{"compound": "Na₂TaBiO₆", "space_group": "R3", "system": "+1.6% equibiaxial strain in (10-10)", "method": "r2SCAN meta-GGA", "lowest optical phonon frequency at Γ (imaginary shown as negative) [cm⁻¹]": 79.34, "mean high-frequency relative permittivity": 5.254, "long-wavelength refractive index n∞ averaged over polarisation directions": 2.292}
{"compound": "BeZnS₂", "space_group": "Pmc2₁", "method": "DFT (PBEsol)", "lowest optical phonon frequency at Γ (imaginary shown as negative) [cm⁻¹]": 76.36, "mean high-frequency relative permittivity": 5.739, "κl,avg (300 K) [W m⁻¹ K⁻¹]": 24.19, "average κL at room temperature (isotopically pure) [W m⁻¹ K⁻¹]": 25.86, "long-wavelength refractive index n∞ averaged over polarisation directions": 2.396}
{"compound": "InScCu₂O₂Te₂", "space_group": "P4mm", "system": "P = 15 GPa", "method": "HSE06 hybrid DFT", "lowest optical phonon frequency at Γ (imaginary shown as negative) [cm⁻¹]": 80.69}
{"compound": "Sb₂Se₂Te", "space_group": "R-3m", "system": "P = 3 GPa", "method": "rev-vdW-DF2", "lowest optical phonon frequency at Γ (imaginary shown as negative) [cm⁻¹]": 62.22}
{"compound": "BaRh2GaAs", "space_group": "I4mm", "system": "+1% biaxial strain in the (100) plane, other dimensions held", "method": "r2SCAN meta-GGA", "lowest optical phonon frequency at Γ (imaginary shown as negative) [cm⁻¹]": 83.57}
{"compound": "r-boron nitride", "system": "P = 1.5 GPa", "method": "r2SCAN+rVV10", "lowest optical phonon frequency at Γ (imaginary shown as negative) [cm⁻¹]": 754.2}
{"compound": "D019 MoCo₃", "method": "DFT (PBEsol)", "lowest optical phonon frequency at Γ (imaginary shown as negative) [cm⁻¹]": 139.1}
{"compound": "Pd₂Au₂Zn", "space_group": "I4/mmm", "method": "DFT (PBEsol)", "lowest optical phonon frequency at Γ (imaginary shown as negative) [cm⁻¹]": 71.86}
{"compound": "Nb₃Cu₂Al", "space_group": "P4/mmm", "method": "DFT (PBEsol)", "lowest optical phonon frequency at Γ (imaginary shown as negative) [cm⁻¹]": 96.34, "basal-plane resistivity due to electron-phonon scattering at room temperature [micro-ohm cm]": 13.16, "ρc (phonon-limited, 300 K) [micro-ohm cm]": 73.42, "λ": 0.434, "electron mean free path (EMFP) at room temperature [nm]": 6.143}
{"compound": "NaCdIrH₆", "space_group": "F-43m", "system": "P = 2.5 GPa", "method": "HSE06 hybrid DFT", "lowest optical phonon frequency at Γ (imaginary shown as negative) [cm⁻¹]": 79.02}
{"compound": "In₆AlAs₆P", "space_group": "R3m", "method": "r2SCAN meta-GGA", "lowest optical phonon frequency at Γ (imaginary shown as negative) [cm⁻¹]": 27.01, "κl,avg (300 K) [W m⁻¹ K⁻¹]": 16.56, "κph(300 K) perpendicular to the c axis [W m⁻¹ K⁻¹]": 18.64, "average κL at room temperature (isotopically pure) [W m⁻¹ K⁻¹]": 16.58}
{"compound": "Rb₂InBiI₆", "space_group": "R3", "system": "P = 1 GPa", "method": "DFT (PBEsol)", "lowest optical phonon frequency at Γ (imaginary shown as negative) [cm⁻¹]": 18.33}